Calculated properties

compound  symmetry  theory  result
Fe₂CoNi₃  Cmmm  DFT (r2SCAN)  partial DOS of Fe 3d states at EF per eV and Fe atom 0.48; partial DOS of Co 3d states at EF per eV and Co atom 0.45; partial DOS of Ni 3d states at EF per eV and Ni atom 0.33
NbAl  P2₁/m  DFT (r2SCAN)  partial DOS of Nb 4d states at EF per eV and Nb atom 0.75; partial DOS of Al 3p states at EF per eV and Al atom 0.17